DFT results

Compound & Case & Functional & Remark & Result \\
\hline
amorphous indium zinc oxide with an atomic In:Zn ratio of 1:1 & Zn atom (with a share of the trapped electrons; neighbours O at 1.98 and 1.98 Å; H at 1.67 Å; nearest metal In at 2.57 Å; 1.53 Å from the defect) at an O vacancy with one H 2.0 Å away (charge -1; as H on metal; the missing O was bonded to 3 In and 1 Zn; the metals nearest to the vacant site are Zn at 1.5 Å, In at 2.0 Å, In at 2.3 Å, In at 2.8 Å and In at 3.0 Å) & r2SCAN ΔSCF & not checked against measurements; a learned potential made the glass; it may ionize in a larger cell; metals trap two of the electrons, and in HSE06 such forms are almost never as stable as charge +1; without the cell's charged background, about 0.2 eV higher per unit of positive charge & Zn 2p chemical shift in binding energy, referenced to the average of all Zn sites in the defect-free film 0.39 eV \\
amorphous InGaZnO4 & Zn atom (with a share of the trapped electrons; neighbours O at 1.94, 2.02 and 2.11 Å; nearest metal Ga at 2.58 Å; 1.56 Å from the defect) at an O vacancy with one H 2.3 Å away (charge -1; as H on metal; the missing O was bonded to 1 In and 2 Ga; the metals nearest to the vacant site are Ga at 1.5 Å, Zn at 1.6 Å, Zn at 2.3 Å, Ga at 2.5 Å and Ga at 3.0 Å) & HSE06 ΔSCF on r2SCAN geometries & not checked against measurements; a learned potential made the glass; metals trap two of the electrons, and in HSE06 such forms are almost never as stable as charge +1; without the cell's charged background, about 0.2 eV higher per unit of positive charge & Zn 2p chemical shift in binding energy, referenced to the average of all Zn sites in the defect-free film -0.24 eV \\
amorphous gallium zinc oxide with an atomic Ga:Zn ratio of 1:1 & Zn atom (with a share of the trapped electrons; neighbours O at 2.03, 2.08 and 2.09 Å; nearest metal Ga at 2.50 Å; 1.66 Å from the defect) at an O vacancy holding one H (charge -1; as H on metal; the missing O was bonded to 2 Ga and 1 Zn; nearest metals Zn at 1.7 Å, Ga at 1.7 Å, Ga at 2.1 Å, Zn at 3.4 Å and Ga at 3.5 Å) & HSE06 ΔSCF on r2SCAN geometries & not checked against measurements; a learned potential made the glass; metals trap two of the electrons; without the cell's charged background, about 0.2 eV higher per unit of positive charge & Zn 2p chemical shift in binding energy, referenced to the average of all Zn sites in the defect-free film 0.03 eV \\
amorphous oxide with a metal composition of In:Ga:Zn = 1:3:6 & Zn atom (with a share of the trapped electrons; neighbours O at 1.96, 2.02 and 2.03 Å; nearest metal Zn at 2.40 Å; 1.83 Å from the defect) at an O vacancy holding one H (charge -1; as H on metal; the missing O was bonded to 4 Zn; nearest metals Zn at 1.6 Å, Zn at 1.8 Å, Zn at 1.8 Å, Zn at 2.3 Å and Zn at 3.1 Å) & LAK ΔSCF on r2SCAN geometries & not checked against measurements; a learned potential made the glass; metals trap two of the electrons, and in HSE06 such forms are almost never as stable as charge +1; without the cell's charged background, about 0.2 eV higher per unit of positive charge & Zn 2p chemical shift in binding energy, referenced to the average of all Zn sites in the defect-free film -0.37 eV \\
amorphous In-Zn oxide (In:Zn = 1:3) & Zn atom (with a share of the trapped electrons; neighbours O at 1.93, 2.00 and 2.20 Å; nearest metal In at 2.53 Å; 2.84 Å from the defect) at an O vacancy holding one H (charge -1; as H on metal; the missing O was bonded to 2 In and 2 Zn; nearest metals Zn at 2.1 Å, In at 2.2 Å, In at 2.3 Å, Zn at 2.8 Å and Zn at 3.0 Å) & LAK ΔSCF on r2SCAN geometries & not checked against measurements; a learned potential made the glass; it may ionize in a larger cell; metals trap two of the electrons, and in HSE06 such forms are almost never as stable as charge +1; without the cell's charged background, about 0.2 eV higher per unit of positive charge & Zn 2p chemical shift in binding energy, referenced to the average of all Zn sites in the defect-free film 0.16 eV \\
amorphous oxide with a metal composition of In:Ga:Zn = 1:2:1 & Zn atom (neighbours O at 1.92, 1.93 and 1.94 Å; H at 1.76 Å; nearest metal Zn at 3.12 Å; 1.76 Å from the defect) at an O vacancy holding two H (charge +2; as one H on metal and a hydroxyl; the missing O was bonded to 2 In, 1 Ga and 1 Zn; nearest metals Zn at 2.0 Å, In at 2.2 Å, In at 2.3 Å, Ga at 2.5 Å and In at 3.4 Å) & LAK ΔSCF on r2SCAN geometries & not checked against measurements; a learned potential made the glass; without the cell's charged background, about 0.2 eV higher per unit of positive charge & Zn 2p chemical shift in binding energy, referenced to the average of all Zn sites in the defect-free film 0.13 eV \\
amorphous gallium zinc oxide with an atomic Ga:Zn ratio of 2:1 & Zn atom (neighbours O at 1.83, 1.93 and 1.95 Å; nearest metal Zn at 2.93 Å; 2.17 Å from the defect) at an O vacancy (charge +2; the missing O was bonded to 2 Ga and 1 Zn; nearest metals Zn at 2.2 Å, Ga at 2.9 Å, Ga at 3.4 Å, Ga at 3.4 Å and Zn at 3.4 Å) & HSE06 ΔSCF on r2SCAN geometries & not checked against measurements; a learned potential made the glass; includes a lasting rearrangement of the glass; without the cell's charged background, about 0.2 eV higher per unit of positive charge & Zn 2p chemical shift in binding energy, referenced to the average of all Zn sites in the defect-free film 1.14 eV \\
amorphous oxide with a metal composition of In:Ga:Zn = 2:1:3 & Zn atom (neighbours O at 1.95, 2.01 and 2.02 Å; H at 1.68 Å; nearest metal Zn at 2.67 Å; 1.68 Å from the defect) at interstitial H (charge -1; as H on metal; nearest metals Zn at 1.7 Å, Zn at 1.9 Å, Zn at 2.5 Å, Zn at 2.8 Å and Zn at 3.1 Å) & HSE06 ΔSCF on r2SCAN geometries & not checked against measurements; a learned potential made the glass; usually not the lowest form at this charge; includes a lasting rearrangement of the glass; without the cell's charged background, about 0.2 eV higher per unit of positive charge & Zn 2p chemical shift in binding energy, referenced to the average of all Zn sites in the defect-free film 0.08 eV \\
amorphous In-Zn oxide (In:Zn = 1:5) & Zn atom (neighbours O at 1.93, 2.00 and 2.07 Å; H at 1.62 Å; nearest metal Zn at 2.57 Å; 1.62 Å from the defect) at an O vacancy holding one H (charge +1; as H on metal; the missing O was bonded to 4 Zn; nearest metals Zn at 1.9 Å, Zn at 2.0 Å, Zn at 2.1 Å, Zn at 3.1 Å and Zn at 3.1 Å) & LAK ΔSCF on r2SCAN geometries & not checked against measurements; a learned potential made the glass; without the cell's charged background, about 0.2 eV higher per unit of positive charge & Zn 2p chemical shift in binding energy, referenced to the average of all Zn sites in the defect-free film 0.46 eV \\
amorphous indium zinc oxide with an atomic In:Zn ratio of 2:1 & nearest metal to an H on metal at an O vacancy holding one H (charge +1) & HSE06 ΔSCF on r2SCAN geometries & not checked against measurements; a learned potential made the glass; without the cell's charged background, about 0.2 eV higher per unit of positive charge; some sites include a lasting rearrangement of the glass & mean shift in Zn 2p core-electron binding energy (ΔCEBE) across 7 sites where the atom is zinc, measured from that element's average in the defect-free film 0.37 eV; Zn 2p binding energy minus its mean value in the defect-free film (minimum over 7 Zn sites) -0.01 eV; highest zinc 2p binding-energy shift among the 7 sites occupied by zinc, with that element's mean in the defect-free film taken as zero 0.87 eV \\
amorphous Ga-Zn oxide (Ga:Zn = 1:5) & Zn atom (neighbours O at 1.94, 1.98 and 2.03 Å; H at 1.68 Å; nearest metal Zn at 2.90 Å; 1.68 Å from the defect) at an O vacancy holding two H (charge 0; as two H on metals; the missing O was bonded to 4 Zn; nearest metals Zn at 2.0 Å, Zn at 2.1 Å, Zn at 2.4 Å, Zn at 2.8 Å and Zn at 2.9 Å) & r2SCAN ΔSCF & not checked against measurements; a learned potential made the glass; includes a lasting rearrangement of the glass & Zn 2p chemical shift in binding energy, referenced to the average of all Zn sites in the defect-free film 0.66 eV \\